According to DFT (r2SCAN), Y<sub>4</sub>PdSi<sub>3</sub> in Pmm2, No. 25 has a plasma energy of 2.59 eV, a v<sub>F</sub>,rms of 3.39 ×10⁵ m/s, a ρ<sub>0</sub> × λ of 27.7 ×10⁻¹⁶ Ω m², a ħω_p,min of 1.61 eV, a maximum Drude plasma frequency of 3.54 eV and a ρλ along the most favorable axis of 16.7 ×10⁻¹⁶ Ω m².

At the DFT (r2SCAN) level, YAu<sub>8</sub>Al<sub>2</sub> in C2/m, No. 12 shows a plasma energy of 4.99 eV, a v<sub>F</sub>,rms of 7.94 ×10⁵ m/s, a ρ<sub>0</sub> × λ of 16.8 ×10⁻¹⁶ Ω m², a ħω_p,min of 3.77 eV, a maximum Drude plasma frequency of 6.13 eV and a ρλ along the most favorable axis of 11.8 ×10⁻¹⁶ Ω m².

According to DFT (r2SCAN), V2MnGe in Ama2 has a plasma energy of 2.18 eV, a v<sub>F</sub>,rms of 2.50 ×10⁵ m/s, a ρ<sub>0</sub> × λ of 28.1 ×10⁻¹⁶ Ω m², a ħω_p,min of 1.99 eV, a maximum Drude plasma frequency of 2.48 eV and a ρλ along the most favorable axis of 24.6 ×10⁻¹⁶ Ω m².

At the DFT (r2SCAN) level, Sc8As3PS3 in R-3m shows a plasma energy of 2.87 eV, a v<sub>F</sub>,rms of 3.60 ×10⁵ m/s, a ρ<sub>0</sub> × λ of 23.9 ×10⁻¹⁶ Ω m², a ħω_p,min of 2.80 eV, a maximum Drude plasma frequency of 2.91 eV and a ρλ along the most favorable axis of 22.8 ×10⁻¹⁶ Ω m².